First-principles data

Formula, Case, Functional, C_Q(⁶⁹Ga) [MHz], Integrated spin magnetization in the atom's Voronoi volume [electrons]
GaN, "H_i-Mn_Ga, charge +1, spin 2, about Cs symmetry, nucleus: Ga with 4 N at 1.94 to 2.02 Å, 4.45 Å from the atom with the most spin", r2SCAN on HSE06 geometries, 18.0, 0.017